Computed values

Within HSE06-D3(BJ)//r2SCAN+rVV10, the etch step (*O)2SiF2 + HF(g) → (*O)SiF3 + *OH (HF breaking the Si-O back bond, with a neighbouring group of the surface as the proton's relay; once the site has reacted with 1 HF) on α-cristobalite SiO2(101) with 4.9 NH2 per nm² (1.63 nm² cell) (remark: r2SCAN+rVV10 missed its lab check on barriers; the surface is metastable, as it has a lower form) is found to have an E(TS) − E(adsorbed reactants) of 0.81 eV, an energy of the transition state with respect to the infinitely separated reactants of 0.20 eV and an activation energy of the reverse reaction of 0.59 eV.

The reaction SiH3CH3(g) → SiH3* + CH3* (dissociative adsorption) at the two atoms of the upper terrace's last dimer (bare Si and bare Si) on Si(001)-(2×1) with SB steps having rebonded edges and H passivation away from the reaction site (4.73 nm² slab cell) was studied in HSE06-D3(BJ)//r2SCAN+rVV10 (remark: r2SCAN+rVV10 missed its lab check on barriers; a bare dimer is flat rather than buckled in some state), where its surface reaction barrier from the adsorbed reactant, E<sub>act</sub> equals 1.25 eV, its E<sub>TS</sub> − E(separated reactants) equals 0.81 eV, its reverse reaction barrier equals 3.21 eV and its overall reaction barrier, maximum energy rise from any state to a subsequent state equals 1.25 eV.

The reaction Si2Cl6(g) → Si2Cl5* + Cl* (dissociative adsorption) at the two atoms of one dimer (bare Ge and bare Ge) on otherwise H-covered Ge(001) with a (2×1) reconstruction (2.56 nm² slab cell) was studied in RPBE//r2SCAN+rVV10 (remark: r2SCAN+rVV10 missed its lab check on barriers; a barrierless path may exist), where its surface reaction barrier from the adsorbed reactant, E<sub>act</sub> equals 0.45 eV, its E<sub>TS</sub> − E(separated reactants) equals 0.90 eV, its reverse reaction barrier equals 1.45 eV and its overall reaction barrier, maximum energy rise from any state to a subsequent state equals 0.90 eV.

The reaction O-TiCl3* + H2O → O-TiCl2(OH)* + HCl (co-reactant's ligand exchange; following O-H* + TiCl4 → O-TiCl3* + HCl; the grafted Ti is bonded to two O of the surface) on monoclinic HfO<sub>2</sub>(-111) hydroxylated to 2.3 terminal OH/nm² and 2.3 bridging OH/nm² (periodic cell with a 1.31 nm² cross section) was studied in HSE06-D3(BJ)//r2SCAN+rVV10 (remark: r2SCAN+rVV10 missed its lab check on barriers; a higher saddle may lie on the way; the barrier may be largely the molecule's release from another site; the products lie above the transition state; the saddle covers only part of the step), where its E(TS) − E(adsorbed reactants) equals 1.33 eV and its barrier height measured from the separated reactants equals -0.09 eV.

Within RPBE//r2SCAN+rVV10, the etch step (*N)2(*NH)SiF + HF(g) + H2O(g) → (*N)2SiF2···*NH2 + H2O(g) (HF adding across the Si-N back bond (to *NH), with H2O as the proton's relay; biaxially strained by -2%) on β-Si<sub>3</sub>N<sub>4</sub>(0001) with a mixed termination of 6.0 NH<sub>2</sub> nm⁻² and 6.0 NH nm⁻² (periodic slab with a lateral area of 1.44 nm²) (remark: r2SCAN+rVV10 missed its lab check on barriers; other bonds change too) is found to have an E(TS) − E(adsorbed reactants) of 1.59 eV, an energy of the transition state with respect to the infinitely separated reactants of 0.88 eV, an E<sub>a</sub>,rev (from an intermediate) of 0.85 eV and a max(E<sub>later</sub> − E<sub>earlier</sub>) over all pairs of states on the reaction pathway, desorption included of 1.59 eV.

The reaction Zr-O + NH3 → Zr-NH2 + H-O of one molecule with one Zr-O bond in Zr<sub>2</sub>Al<sub>2</sub>O<sub>7</sub> with an amorphous structure (one representative bond of length 2.17 Å between the attacked Zr (bound to 8 O) and the departing O (bound to 1 Al and 2 Zr, at 97° and 112° to the bond)) was studied in r2SCAN on r2SCAN+rVV10 geometries (remark: barely checked against measurements; a learned potential made the glass; other bonds change too; probably about 0.2 eV too low, to judge by coupled cluster on molecules; the search is unsure in glasses with a metal; includes the molecule's move from another atom, where it may react more easily; the attacked bond doesn't fully break), where its activation barrier ΔE‡ referenced to the molecule's most stable precursor state at the bond equals 2.51 eV.

Within RPBE//r2SCAN+rVV10, the etch step SOCl2(g) → Cl (on 1 Zn) + SOCl (on 1 S) (SOCl2 breaking its S-Cl bond) on clean zincblende ZnS(110) (lateral cell area of 1.22 nm²) (remark: not checked against measurements; the saddle may be that of another motion) is found to have a forward activation barrier starting from the adsorbed reactant of 0.30 eV, an E<sub>TS</sub> − E<sub>separated</sub> reactants of 0.53 eV, an E<sub>a</sub>,rev of -0.04 eV and an overall activation energy, taken as the largest climb from any state to a later one of 0.56 eV.

The reaction PH2C(CH3)3(g) → PHC(CH3)3* + H* (dissociative adsorption; PHC(CH3)3 goes to the In atom and H to the As atom) at two bonded surface atoms (bare In and bare As) on clean InAs (110) facet (1.57 nm² slab cell) was studied in HSE06-D3(BJ)//r2SCAN+rVV10 (remark: r2SCAN+rVV10 missed its lab check on barriers), where its surface reaction barrier from the adsorbed reactant, E<sub>act</sub> equals 1.56 eV, its E<sub>TS</sub> − E(separated reactants) equals 0.26 eV and its reverse reaction barrier equals 1.01 eV.

Within HSE06-D3(BJ)//r2SCAN+rVV10, the etch step H(g) → H (on the site's neighbour Si), with the surface's Ge-Si parted (the first reaction of H• near the Ge-Si back bond of (*Si)2(*SiCl)GeCl) on Si0.5Ge0.5(100)-(2×1), with one Cl on each dimer atom (near the site: one Si that starts bonded to Si at 2.34, Ge at 2.39, Ge at 2.40 and Ge at 2.40 Å, 1.22 nm² cell) (remark: this method missed its lab check on barriers; another bond may react more easily; one random arrangement of the alloy; semilocal DFT tends to lower or remove radicals' barriers; the saddle may be that of another motion) is found to have an E(TS) − E(adsorbed reactants) of 0.04 eV, an energy of the transition state with respect to the infinitely separated reactants of 0.01 eV, an activation energy of the reverse reaction of 1.07 eV and an effective barrier (largest energy rise from an earlier to a later state along the pathway) of 0.04 eV.